## C₃Mn₅ [#140], lattice fixed to that of Mn₅B₃
GGA-PBEsol results
density of states within about 0.4 eV of the Fermi level: 0.987 states/eV per atom
spin polarisation near the Fermi level: 10.42 %
Poisson's ratio (Hill average): 0.347
longitudinal speed of sound in a polycrystal: 4.730 km/s
transverse speed of sound in a polycrystal: 2.291 km/s
elastic Debye temperature: 373.7 K

## SnGeSi4 [P-3m1]
BLYP results
density of states within about 0.4 eV of the Fermi level: 0.106 states/eV per atom

## AuInO2 [R-3m]
DFT-LDA results
density of states within about 0.4 eV of the Fermi level: 0.185 states/eV per atom

## Pt3Ir2PdNi6 [Pmm2]
GGA-PBEsol results
density of states within about 0.4 eV of the Fermi level: 1.500 states/eV per atom
spin polarisation near the Fermi level: -27.06 %
largest spin moment on one atom: 0.735 μB

## CoV₁₁ [#71]
HSE results
density of states within about 0.4 eV of the Fermi level: 0.863 states/eV per atom

## C₆H₈N₈S₈ [#12], at 3 GPa
DFT-LDA results
density of states within about 0.4 eV of the Fermi level: 0.120 states/eV per atom

## S₇Se₃TaTi₄ [#156], lattice fixed to that of TaSn₄S₇Se₃
r2SCAN+D3(BJ) results
density of states within about 0.4 eV of the Fermi level: 0.497 states/eV per atom

## GeNbNi [#62]
GGA-PBEsol results
density of states within about 0.4 eV of the Fermi level: 0.613 states/eV per atom

## ordered Zn₃Ga₀.₅Al₀.₅ [#65], P4/mmm ordered phase
GGA-PBEsol results
density of states within about 0.4 eV of the Fermi level: 0.287 states/eV per atom

## AgAuTa₃ [#42], Fmm2 ordered phase
r²SCAN results
density of states within about 0.4 eV of the Fermi level: 0.558 states/eV per atom
energy relative to the I4mm order: -2.211 meV/atom

## CuPTe₃ [#136]
GGA-PBEsol results
density of states within about 0.4 eV of the Fermi level: 0.498 states/eV per atom

## MoPdTe4 [P21/c]
GGA-PBEsol results
density of states within about 0.4 eV of the Fermi level: 0.608 states/eV per atom
shear modulus (Hill average): 49.98 GPa
Young's modulus (Hill average): 127.9 GPa
Poisson's ratio (Hill average): 0.280
longitudinal speed of sound in a polycrystal: 4.416 km/s
transverse speed of sound in a polycrystal: 2.442 km/s

## Co₄MoTa [#164]
rSCAN results
density of states within about 0.4 eV of the Fermi level: 1.161 states/eV per atom
spin polarisation near the Fermi level: -26.52 %
largest spin moment on one atom: 1.783 μB

## Cu₉GeIn₂ [#123], -1% equibiaxial strain in (110)
HSE results
density of states within about 0.4 eV of the Fermi level: 0.253 states/eV per atom
energy relative to the unstrained cell: 1.720 meV/atom
mean in-plane stress, positive in tension: -2.037 GPa

## C₃Ge₅Si₄ [#6]
GGA-PBEsol results
density of states within about 0.4 eV of the Fermi level: 0.113 states/eV per atom

## HfRuSc [#47]
GGA-PBEsol results
density of states within about 0.4 eV of the Fermi level: 0.801 states/eV per atom